| formula | space group | case | method | remark | axial part b of the tungsten-183 hyperfine interaction (A∥ = a_iso + 2b) [MHz] |
|---|---|---|---|---|---|
| rutile (titanium dioxide) | - | W on the Ti site, charge +1, spin 1/2, about D2h symmetry, nucleus: W with 6 O at 1.91 to 1.98 Å, part of the defect and with the most spin | DD-PBE0 on HSE06 geometries | transition-metal guests' couplings missed their lab check; the orbital term is left out, and may be large; the isotropic part lacks core polarization | -26.2 |
| silicon | - | W interstitial, charge +1, spin 1/2, about C3v symmetry, nucleus: W with 10 Si at 2.43 to 2.79 Å, part of the defect and with the most spin | r2SCAN on HSE06 geometries | transition-metal guests' couplings missed their lab check; sensitive to the k-mesh; rough, as it's sensitive to the k-mesh; the orbital term is left out, and may be large; the isotropic part lacks core polarization; in a test radical the isotropic part was over 25% off the all-electron value | 5.10 |
| monoclinic hafnium oxide | P21/c | W interstitial, charge +1, spin 1/2, about C1 symmetry, nucleus: W with 6 O at 2.09 to 2.21 Å and 4 Hf at 2.59 to 2.84 Å, part of the defect and with the most spin | DFT-HSE06 | transition-metal guests' couplings missed their lab check; the orbital term is left out, and may be large; the isotropic part lacks core polarization; in a test radical the isotropic part was over 25% off the all-electron value | 13.3 |